Calculations on Sb4Te2S (R-3m) with r2SCAN+rVV10 yield a DOS at the Fermi level of 0.009 per eV per atom.
Calculations on tetragonal LaFeCoB₂ (I4̄m2, #119) with r2SCAN yield a DOS at the Fermi level of 0.31 per eV per atom.
Calculations on hexagonal Zr₂PtAuAl₂ (P6̄m2, #187) with r2SCAN yield a DOS at the Fermi level of 0.46 per eV per atom.
With r2SCAN+rVV10, we obtain for rhombohedral BaAg₈Te₆ (R3̄, #148) a DOS at the Fermi level of 0.58 per eV per atom.
Calculations on monoclinic Co₂GeAs (P2₁/c, #14) with r2SCAN yield a DOS at the Fermi level of 0.20 per eV per atom.
Calculations on tetragonal CaPd₄Zn₈ (I4/mmm, #139) with r2SCAN yield a DOS at the Fermi level of 0.39 per eV per atom.
With r2SCAN, we obtain for tetragonal In₅Al (I4/mcm, #140) a DOS at the Fermi level of 0.44 per eV per atom.
Calculations on CaCuSb (P-6m2) with r2SCAN yield a DOS at the Fermi level of 0.15 per eV per atom.
Calculations on CrCuGa2 (P4/mmm) with r2SCAN yield a DOS at the Fermi level of 0.33 per eV per atom.
With r2SCAN, we obtain for orthorhombic Mg₂GaSi (Amm2, #38) a DOS at the Fermi level of 0.16 per eV per atom.
Calculations on NiCo2Se6 (C2/m) with r2SCAN+rVV10 yield a DOS at the Fermi level of 0.42 per eV per atom.
Calculations on Zr3PN (Cmcm) with r2SCAN yield a DOS at the Fermi level of 0.33 per eV per atom.
With r2SCAN, we obtain for monoclinic Pt₃In₂Sn₂ (C2/m, #12) a DOS at the Fermi level of 0.34 per eV per atom.
Calculations on Ir2MoSi (P4/mmm) with r2SCAN yield a DOS at the Fermi level of 0.24 per eV per atom.
With r2SCAN, we obtain for NiGa4 (Im-3m) a DOS at the Fermi level of 0.45 per eV per atom.
With r2SCAN, we obtain for monoclinic MnIr₂Ga₈ (C2/m, #12) a DOS at the Fermi level of 0.24 per eV per atom.